Mo₃CrC₂N₂ [No. 187], (112̄0) surface, 5.6 Å film by PBEsol (remark: doubtful) → E_surf 3.04 J/m²
tetragonal WSi₂ [No. 139], (001) surface, 15.6 Å film by PBE (remark: doubtful: it includes the strain energy of another functional's geometry) → E_surf 2.53 J/m²
Co₂NiSi₆ [No. 164], (112̄0) surface, 3.8 Å film by PBEsol → E_surf 1.79 J/m²
TiNbSi4 [F222], (110) surface, 8.3 Å film by r2SCAN+SOC (remark: doubtful: it includes the strain energy of another functional's geometry) → E_surf 2.48 J/m²